Calculated properties

DFT (r2SCAN) predicts that indium-site cadmium (Cd_In) in Na3InO2 (Pmmm) (1 out of 4) has a ΔE_sub of 0.2 eV.
DFT (PBE) gives Hf substituting for La in rock-salt LaSb (Fm-3m) (1 in 16) (remark: doubtful: it includes the strain energy of another functional's geometry) a ΔE_sub of 2.1 eV.
MACE-MPA-0 (machine-learned potential) gives tin-site arsenic (As_Sn) (site 1 of 2) in Sn4CuAg11 (Fmm2) (1 out of 8) a ΔE_sub of 0.3 eV.
DFT (r2SCAN) gives nitrogen-site selenium (Se_N) in Zr2CN (R-3m) (1 out of 7) a ΔE_sub of 3.4 eV.